Computed values

amorphous In-Ga-Zn oxide (In:Ga:Zn = 2:2:1), O atom (bonded to 2 In and 1 Ga; 2.94 Å from the defect) at interstitial H (charge -1; as H on metal; nearest metals Ga at 1.5 Å, Ga at 2.5 Å, In at 2.6 Å, In at 3.0 Å and In at 3.1 Å)
functional: LAK on r²SCAN geometries
remark: such values missed their lab check; a learned potential made the glass; usually not the lowest form at this charge; includes a lasting rearrangement of the glass
quadrupole coupling C_Q of ¹⁷O: 4.40 MHz

CH$_2$CHCH(a) → CHCHCH(a) + H(a) on the Rh(211) facet
functional: rev-vdW-DF2
C-H distance in the transition state (breaking bond): 1.45 Å
magnitude of the transition state's imaginary frequency (rigid slab): 770 cm-1
net Bader charge on the adsorbate in the transition state: -0.34 e
zero-point correction to the forward barrier: -0.16 eV

2,4-dimethyl-1,3-pentadiene adsorbed on α-cristobalite SiO2(101) with 4.9 single silanols per nm², intact molecule, surface coverage 0.61 nm^-2
functional: r²SCAN+rVV10
remark: this method missed its lab check
adsorption energy (negative if bound): -0.73 eV

monoclinic ZrO$_2$ (No. 14), $\mathrm{C_{O}}$–$\mathrm{Ge_{Zr}}$ pair, charge -2, on the O site with 4 Zr at 2.15 to 2.27 Å, atom: Ge with 3 O at 1.82 to 1.93 Å and 1 C at 1.90 Å, part of the defect
functional: DFT (r2SCAN)
Bader charge of Ge (ground state): 2.04 e

a-InGaZnO$_4$ (cooling rate 3 K/ps), O atom (bonded to 1 In, 1 Ga and 1 Zn; to 2 Ga and 1 Zn without the defect; 2.72 Å from the defect) at an O vacancy holding two H (charge +2; as one H on metal and a hydroxyl; the missing O was bonded to 1 In, 1 Ga and 1 Zn; nearest metals In at 2.0 Å, Ga at 2.0 Å, Zn at 2.5 Å, Zn at 2.9 Å and Ga at 2.9 Å)
functional: DFT (r2SCAN)
remark: such values missed their lab check; a learned potential made the glass
quadrupole coupling C_Q of ¹⁷O: 5.50 MHz
field-gradient asymmetry η: 0.04

solution-phase equilibrium [Ge(H$_3$SiO$_4$)(OH)$_4$]⁻ ⇄ [Ge(H$_2$SiO$_4$)(OH)$_4$]²⁻ + H⁺ (solvent: water), ligand, in any protonation state: silicate
functional: ωB97M-V/SMD//B3LYP-D4 with no outer waters and a literature proton hydration energy
remark: this method missed its lab check; the method's mean absolute error on like measurements is 4.1 log units
pKa at 25 °C: 15.5
standard Gibbs energy of reaction at 25 °C: 88.7 kJ/mol

zinc-blende InP (F-43m), Sb on P's site, neutral, 1e20 defects/cm³
functional: PBEsol (partly with r²SCAN force constants) + T-matrix and Boltzmann transport
remark: the same calculation in r2SCAN missed its lab check
mean phonon-defect scattering rate (0.5 THz): 0.052 ns⁻¹
mean phonon-defect scattering rate (1 THz): 2.5 ns⁻¹
mean phonon-defect scattering rate (1.5 THz): 72 ns⁻¹
mean phonon-defect scattering rate (2 THz): 32 ns⁻¹
mean phonon-defect scattering rate (3 THz): 2.4 ns⁻¹

reaction Ru(acac)2(CO)2* → Ru(acac)(CO)2* + acac* on Ru(0001), acac: acetylacetonate
functional: RPBE//rev-vdW-DF2
remark: DFT didn't follow the whole path; the reactant is unbound in this method, so this means little
activation barrier from the adsorbed reactant: 0.78 eV

interstitial Cl in amorphous In-Ga oxide (In:Ga = 3:1), Fermi level at the conduction band minimum, against ½Cl2
functional: hybrid DFT (HSE06)
remark: a learned potential made the glass; not checked against measurements
standard deviation over sites of the formation energy (charge -1): 0.28 eV

gas-phase dissociative ionization e⁻ + RhMeF2 → RhF2 + CH3⁺ + 2 e⁻
functional: PBE0-D3(BJ)//ωB97X-D3(BJ)
remark: not checked against measurements
thermochemical threshold energy at 0 K: 11.82 eV

Mo (No. 229), exchange of a solute Pd atom with a neighboring Mo vacancy, migration path of 2.73 Å, initial-to-final site vector (0.5, 0.5, 0.5) in crystal coordinates
functional: LAK + a wind-force scattering model
remark: the same calculation in r2SCAN missed its lab check; its sign is often wrong in transition metals
electron-wind coefficient K, the wind's effective charge times the resistivity (negative if pushed along the electron flow) (current along the jump): -164 μΩ cm

AlAs, $\mathrm{P_{Al}}$, charge state +2, free-carrier scattering neglected, defect concentration 1 × 10²⁰ cm⁻³
functional: HSE06 (partly with r²SCAN force constants) + T-matrix and Boltzmann transport
remark: the same calculation in r2SCAN missed its lab check on dopants that give free carriers
lattice thermal conductivity at 300 K (with only the defect's mass change): 99.2 W/(m K)